Calculated properties

hybrid DFT (HSE06) predicts that monoclinic Zn2MgSeTeS (Cm) has a calculated band-gap energy of 2.08 eV.

GW (G₀W₀@r2SCAN) predicts that TlInBr2Cl (P1) has a calculated band-gap energy of 2.62 eV.